First-principles data

Formula, Space group, System, Theory, Calculated band gap [eV]
PbSi3C6, Cm, at 10 GPa, hybrid DFT (HSE06), 0.00